Simulation summary

RuV2O6 (P-1, triclinic) / r2SCAN+U / largest atomic moment 0.84 μB / magnetisation 0.25 T / size of the spin polarisation at Fermi level 37 %
Cu3SnO5 (Cm, monoclinic) / r2SCAN+rVV10 / largest atomic moment 0.64 μB / magnetisation 0.00 T / lead of parallel spins over the best other order -9 meV per magnetic atom
MoIrAl3 (Cmcm, orthorhombic) / r²SCAN (remark: the magnetic order is undecided) / largest atomic moment 0.45 μB / magnetisation 0.11 T / size of the spin polarisation at Fermi level 35 % / lead of parallel spins over the best other order 3 meV per magnetic atom
NiV2O5 (Cc, monoclinic) / r2SCAN+U / largest atomic moment 1.64 μB / magnetisation 0.00 T / lead of parallel spins over the best other order -9 meV per magnetic atom
Bi2CuGaO6 (R3, rhombohedral) / HSE / largest atomic moment 1.08 μB / magnetisation 0.00 T / lead of parallel spins over the best other order -11.9 meV per magnetic atom
Mg4Co8Si16O39(CN)F9 (P1, triclinic) / r2SCAN+U+rVV10 (remark: the magnetic order is undecided) / largest atomic moment 2.64 μB
TaFe2 (Fd-3m) / r²SCAN / largest atomic moment 2.39 μB / magnetisation 1.20 T / size of the spin polarisation at Fermi level 41 % / lead of parallel spins over the best other order 35 meV per magnetic atom
VNiC (P-3, trigonal) / r²SCAN (remark: the magnetic order is undecided) / largest atomic moment 0.86 μB / magnetisation 0.24 T / size of the spin polarisation at Fermi level 28 % / lead of parallel spins over the best other order 0.0 meV per magnetic atom
NiTi2NbN5 (C2/m, monoclinic) / r²SCAN / largest atomic moment 1.19 μB / magnetisation 0.00 T / size of the spin polarisation at Fermi level 0.00 % / lead of parallel spins over the best other order -78 meV per magnetic atom
Y8CrCo15 (R-3m, rhombohedral) / r²SCAN / largest atomic moment 2.62 μB / magnetisation 0.58 T / size of the spin polarisation at Fermi level 47 % / lead of parallel spins over the best other order 22 meV per magnetic atom
Mn2SiTe4 (I-4, tetragonal) / r2SCAN+rVV10 / largest atomic moment 4.33 μB / magnetisation 0.00 T / lead of parallel spins over the best other order -73 meV per magnetic atom
Ba3RuO5 (Pnnm, orthorhombic) / r²SCAN (remark: the magnetic order is undecided) / largest atomic moment 1.08 μB / magnetisation 0.00 T / size of the spin polarisation at Fermi level 0.00 % / lead of parallel spins over the best other order -5 meV per magnetic atom
Ni3TiO5 (P-1, triclinic) / r2SCAN+U / largest atomic moment 1.68 μB / magnetisation 0.00 T / lead of parallel spins over the best other order -48.1 meV per magnetic atom
Fe3Si4B (I4/mcm, tetragonal) / r²SCAN (remark: the magnetic order is undecided) / largest atomic moment 0.67 μB / magnetisation 0.11 T / size of the spin polarisation at Fermi level 61 % / lead of parallel spins over the best other order 1 meV per magnetic atom
Mn2ZnC (P63/mmc, hexagonal) / r²SCAN (remark: the magnetic order is undecided) / largest atomic moment 2.55 μB / magnetisation 0.00 T / size of the spin polarisation at Fermi level 0.00 % / lead of parallel spins over the best other order -3 meV per magnetic atom
Ti3Nb3CdGa (R3, rhombohedral) / r2SCAN+rVV10 (remark: the magnetic order is undecided) / largest atomic moment 0.24 μB / magnetisation 0.12 T / size of the spin polarisation at Fermi level 19 % / lead of parallel spins over the best other order 2 meV per magnetic atom